Calculated properties

trigonal Ni-Ga-Al compound Ni2Ga2Al (No. 164), (02-21) slab, no spin | r²SCAN | work function 4.32 eV